Computed values

Al(hfac)Cl2 adsorbed on Al/Cu-terminated η2-CuAl(001) (axes b < c < a), hfac: hexafluoroacetylacetonate; rev-vdW-DF2; length of the longest Al-O bond within the adsorbed species 1.94 Å; length of the longest O-C bond within the adsorbed species 1.45 Å; maximum C-C bond length within the adsorbate 1.53 Å; length of the longest C-F bond within the adsorbed species 1.37 Å